Simulation summary

PBEsol gives Y4Ir2AgAuC2 (space group I4/mmm, no. 139) a transverse speed of sound in a polycrystal of 2.579 km/s and an elastic Debye temperature of 322.2 K.

PBEsol predicts that the Ta-Ni-Cu compound TaNi2Cu (space group Pmmm, no. 47) has a transverse speed of sound in a polycrystal of 2.276 km/s and an elastic Debye temperature of 330.2 K.

PBEsol predicts that the Pt-Co compound Pt2Co3 (space group R-3m, no. 166) has a transverse speed of sound in a polycrystal of 2.874 km/s and an elastic Debye temperature of 409.8 K.

PBEsol predicts that the Ir-Ni compound IrNi4 (space group I4/m, no. 87) has a transverse speed of sound in a polycrystal of 2.967 km/s and an elastic Debye temperature of 442.3 K.

PBEsol gives CdBe2S2Se (space group C222) a transverse speed of sound in a polycrystal of 3.079 km/s and an elastic Debye temperature of 400.6 K.

SevenNet-0 (machine-learned potential) gives the Sr-Cd-Ag-In compound Sr4Cd3AgIn4 (space group Pm, no. 6) a transverse speed of sound in a polycrystal of 1.371 km/s and an elastic Debye temperature of 148.4 K.

BEEF-vdW gives BeCd3Te2Se2 (space group Cmm2) a transverse speed of sound in a polycrystal of 1.795 km/s and an elastic Debye temperature of 193.0 K.

PET-OMat-S (machine-learned potential) predicts that the Zn-Al-Ga compound Zn9AlGa2 (space group P-1, no. 2) (remark: doubtful: it relaxed to a cell whose proportions differ from the given one's by over 8%) has a transverse speed of sound in a polycrystal of 1.302 km/s and an elastic Debye temperature of 173.4 K.

r2SCAN predicts that the V-Ga compound VGa (space group Cmmm, no. 65) has a transverse speed of sound in a polycrystal of 3.187 km/s and an elastic Debye temperature of 442.7 K.

PET-OMAD-S+D3(BJ) (machine-learned potential) gives LuScV2O8 (lutetium scandium vanadium oxide) (space group I-4m2, no. 119) a transverse speed of sound in a polycrystal of 3.242 km/s and an elastic Debye temperature of 473.7 K.

PET-OMat-S (machine-learned potential) predicts that CaLaRu4P4 (calcium lanthanum ruthenium phosphide) (space group Cmmm, no. 65) has a transverse speed of sound in a polycrystal of 2.976 km/s and an elastic Debye temperature of 380.1 K.

r2SCAN gives Ba2SiSe5 (space group Cm, no. 8) a transverse speed of sound in a polycrystal of 1.427 km/s and an elastic Debye temperature of 151.9 K.

HSE06 predicts that NiYSe (nickel yttrium selenide) (space group Amm2, no. 38) has a transverse speed of sound in a polycrystal of 2.965 km/s and an elastic Debye temperature of 375.4 K.

SevenNet-l3i5 (machine-learned potential) predicts that Mg2HfTiO6 (space group R3) has a transverse speed of sound in a polycrystal of 3.773 km/s and an elastic Debye temperature of 563.0 K.

PBEsol gives Ni2TaPO7 (space group Cm, no. 8) (remark: not the ground state) a transverse speed of sound in a polycrystal of 2.802 km/s and an elastic Debye temperature of 413.1 K.

PET-OMAD-S (machine-learned potential) predicts that Zr4NbV3W4 (space group P2/m) has a transverse speed of sound in a polycrystal of 1.961 km/s and an elastic Debye temperature of 254.1 K.

PET-OMat-S (machine-learned potential) gives Ba2SrIn3Sn3H3 (space group R3, no. 146) a transverse speed of sound in a polycrystal of 2.038 km/s and an elastic Debye temperature of 225.3 K.

PBEsol gives the Fe-Ir compound FeIr4 (space group I4/m, no. 87) (remark: not the ground state) a transverse speed of sound in a polycrystal of 3.100 km/s and an elastic Debye temperature of 430.1 K.

SevenNet-l3i5 (machine-learned potential) predicts that La2SeSCl2 (space group Pmn21, no. 31) has a transverse speed of sound in a polycrystal of 2.062 km/s and an elastic Debye temperature of 236.0 K.

PET-OMat-S (machine-learned potential) predicts that the Rh-Cd-Au-Zn compound RhCdAuZn3 (space group I4/mmm, no. 139) has a transverse speed of sound in a polycrystal of 1.639 km/s and an elastic Debye temperature of 218.1 K.

PET-OMat-S (machine-learned potential) predicts that the Y-Lu-Zn-In compound YLu3Zn2In2 (space group P-4m2, no. 115) has a transverse speed of sound in a polycrystal of 1.789 km/s and an elastic Debye temperature of 207.4 K.

PBEsol predicts that TiCo2Al2 (space group I4/mmm) has a transverse speed of sound in a polycrystal of 3.703 km/s and an elastic Debye temperature of 522.8 K.

PBEsol predicts that InAl2P2As (space group I-4m2, no. 119) has a transverse speed of sound in a polycrystal of 3.233 km/s and an elastic Debye temperature of 378.3 K.

PBEsol gives Ba4AsSe2F (space group P2/m, no. 10) a transverse speed of sound in a polycrystal of 1.896 km/s and an elastic Debye temperature of 195.8 K.